First-principles data

* BP(111)B/AgCd2GaS4(110): r2SCAN+rVV10 separation work 0.69 J/m^2, shortest interatomic distance across the interface 1.75 angstrom, interface dipole -0.15 eV
* MgTi2O5(001)/Sc4C3(110): r2SCAN+rVV10 separation work 2.21 J/m^2
* Cu(111) bonded to rutile-type TiO2(100): r2SCAN+rVV10 (remark: this method failed a lab check: a work of adhesion's change between two substrates) ideal work of separation (W_sep) 0.77 J/m^2, effective work of adhesion min(W_sep, 2γ_metal) 0.77 J/m^2, equilibrium wetting angle θeq 126 deg
* CaNb2O4(100)/GaAs(110): r2SCAN+rVV10 separation work 0.79 J/m^2, interface dipole -0.45 eV
* Cu3TaSe4(110)/InGaAs2(112) [zincblende (110)]: r2SCAN+rVV10 separation work 0.63 J/m^2, interface dipole 1.68 eV
* HfSe3(001)/BaAu2P4(001): r2SCAN+rVV10 separation work 0.71 J/m^2, shortest interatomic distance across the interface 3.29 angstrom, interface dipole 2.63 eV
* AuSn(10-11)/SnSe(100) (Pnma): r2SCAN+rVV10 (remark: this method failed a lab check: work of separation) separation work 0.57 J/m^2
* cubic GeTe(100)/SiO2(001) (I-42d): r2SCAN+rVV10 separation work 0.17 J/m^2, shortest interatomic distance across the interface 2.76 angstrom, interface dipole 0.19 eV
* SrTiN2(001)/La2Sn2O7(100): r2SCAN+rVV10 separation work 1.10 J/m^2
* stack of two Zn3In2S6 monolayers: r2SCAN+rVV10 (remark: this method failed a lab check: work of separation) interfacial work of separation 0.293 J/m^2
* Pn-3m Cu2O(110) on P21/m HfS3(001): r2SCAN+rVV10 separation work 0.72 J/m^2, interface dipole -1.01 eV
* CuS(0001)/TiGe2(010): r2SCAN+rVV10 separation work 1.04 J/m^2, shortest interatomic distance across the interface 2.41 angstrom, contact potential across the interface 1.02 eV
* Cu6Sn5(110)/Bi(01-12): r2SCAN+rVV10 (remark: the work of separation and contact potential missed their lab checks) separation work 0.87 J/m^2, contact potential across the interface 0.35 eV
* YMg(100)/ZnGa2O4(100): r2SCAN+rVV10 (remark: this method failed a lab check: work of separation) separation work 3.49 J/m^2
* Cr(110) bonded to AlPO4(10−12): r2SCAN+rVV10 (remark: this method failed a lab check: a work of adhesion's change between two substrates) ideal work of separation (W_sep) 1.51 J/m^2, effective work of adhesion min(W_sep, 2γ_metal) 1.51 J/m^2, equilibrium wetting angle θeq 124 deg
* Fd-3m ZrW2(100) on I41md NbP(001): r2SCAN+rVV10 (remark: the work of separation and contact potential missed their lab checks) separation work 4.01 J/m^2, contact potential across the interface -0.43 eV
* I-42d CuInTe2(001) on P-4m2 InGaSb2(001) [zincblende (100)], fit 3: r2SCAN+rVV10 separation work 1.37 J/m^2
* Hf5Te4(110)/NbP(001): r2SCAN+rVV10 (remark: the work of separation and contact potential missed their lab checks) separation work 1.19 J/m^2, contact potential across the interface -1.13 eV
* LaBO3(101)/In2O3(100): r2SCAN+rVV10 separation work 1.08 J/m^2, interface dipole -1.74 eV
* Fm-3m CsH(100) on I41/a BaAu2O4(112): r2SCAN+rVV10 separation work 1.03 J/m^2
* GeSb2Te4(0001)/CaAgAs(10-10): r2SCAN+rVV10 separation work 0.75 J/m^2, shortest interatomic distance across the interface 3.11 angstrom
* Hf5Te4(110)/SiO2(100) (I-42d): r2SCAN+rVV10 (remark: this method failed a lab check: work of separation) separation work 0.85 J/m^2
* 6H SiC(0001)B/TlI(010): r2SCAN+rVV10 separation work 0.47 J/m^2, shortest interatomic distance across the interface 2.49 angstrom, interface dipole 0.59 eV
* I41/amd Sn(101) on Pbcn W2C(010): r2SCAN+rVV10 separation work 2.76 J/m^2, shortest interatomic distance across the interface 2.39 angstrom, contact potential across the interface -0.40 eV